Simulation summary

- trigonal Cd5CuO6 [P31m]: SevenNet-l3i5 (machine-learned potential) bulk modulus B_0 96 GPa
- orthorhombic Fe2Mn [Cmcm]: DFT (LDA) bulk modulus B_0 342 GPa
- tetragonal ScSF [P4/nmm]: PET-OMAD-S+D3(BJ) (machine-learned potential) bulk modulus B_0 132 GPa
- cubic Ca8Ir [Fm-3m]: DFT-PBEsol bulk modulus B_0 20 GPa
- orthorhombic HfSnS2Te2 [Imma]: rev-vdW-DF2 bulk modulus B_0 33 GPa
- tetragonal In3P2Sb [I4/mmm]: DFT-HSE06 bulk modulus B_0 72 GPa
- monoclinic La4NbAs2Te [P2/m], on the lattice of La4SbAs2Te: DFT-r2SCAN bulk modulus B_0 49 GPa
- cubic TiFeRhGe [F-43m]: MACE-MPA-0 (machine-learned potential) bulk modulus B_0 215 GPa
- tetragonal InSbTe2 [P4/mmm]: MACE-MPA-0 (machine-learned potential) bulk modulus B_0 35 GPa
- rhombohedral La2PtNi3 [R-3m]: MACE-MPA-0 (machine-learned potential) bulk modulus B_0 104 GPa
- tetragonal LaPtGe2Si [I4mm]: rev-vdW-DF2 bulk modulus B_0 100 GPa
- cubic aluminum [Pm-3n]: DFT-HSE06 bulk modulus B_0 78 GPa [measured: Al (Fm-3m): bulk modulus 75 GPa (pure, soft)]
- rhombohedral Cd3Mg5Se4Te4 [R3m]: PET-OMat-S (machine-learned potential) bulk modulus B_0 38 GPa
- cubic PbIn2O4 [Fd-3m]: BEEF-vdW bulk modulus B_0 109 GPa
- Na2Li2CaBi2 [R-3m]: PET-MAD-S 1.6 (machine-learned potential) bulk modulus B_0 25 GPa
- orthorhombic Ba2SrZr3O9 [Pmm2]: SevenNet-0 (machine-learned potential) bulk modulus B_0 147 GPa